Computed values

[r2SCAN+rVV10] rhombohedral Ga₂O₃(101̄1)/tetragonal Na₂HgO₂(001) stack: work of separation (WoS) = 0.68 J/m2, shortest interatomic distance across the interface = 1.92 Å, interface dipole = 2.21 eV
[r2SCAN+rVV10] orthorhombic Cu₃Ge(001)/monoclinic Cu₂SiSe₃(010) stack (remark: this method failed a lab check: work of separation): work of separation (WoS) = 0.93 J/m2
[r2SCAN+rVV10] hexagonal La₁₀Si₈O₃(101̄0)/cubic TiW(100) [bcc (100)] stack: work of separation (WoS) = 3.16 J/m2, shortest interatomic distance across the interface = 2.50 Å, contact potential difference Φ(La₁₀Si₈O₃) − Φ(TiW) = -0.77 eV
[r2SCAN+rVV10] hexagonal TaSi₂(101̄0)/tetragonal HfH₂(112) stack: work of separation (WoS) = 3.50 J/m2, shortest interatomic distance across the interface = 1.93 Å, contact potential difference Φ(TaSi₂) − Φ(HfH₂) = 0.48 eV